{"formula": "InGaZnO4 in a low-density amorphous state at 5.24 g/cm³", "case": "O atom (bonded to 1 In, 1 Ga and 2 Zn; 3.83 Å from the defect) at interstitial H (charge +1; as a hydroxyl; nearest metals Zn at 2.5 Å, In at 2.7 Å, Zn at 3.0 Å, Zn at 3.1 Å and Ga at 3.4 Å)", "xc": "DFT (r2SCAN)", "remark": "not checked against measurements; a learned potential made the glass; includes a lasting rearrangement of the glass; without the cell's charged background, about 0.2 eV higher per unit of positive charge; with the core hole its sign may differ", "initial-state O 1s core-level shift (CLS) from the mean O binding energy in the defect-free film [eV]": 0.16, "change in the atom's initial-state O 1s binding energy on introducing the defect [eV]": 0.04}
{"formula": "ferroelectric orthorhombic HfO2", "case": "C replacing O complexed with Mg replacing Hf, charge +1, at a 3-fold site of O, C1 symmetry", "xc": "PBEsol at r2SCAN's lattice", "average distance between the defect C atom and 2 neighboring O atoms [Å]": 1.396}